First-principles data

At the DFT (r2SCAN) level, orthorhombic Sn$_{2}$Te (#63) (remark: doubtful: it includes the strain energy of another functional's geometry) shows a ΔH$_{f}$ of -0.06 eV per atom.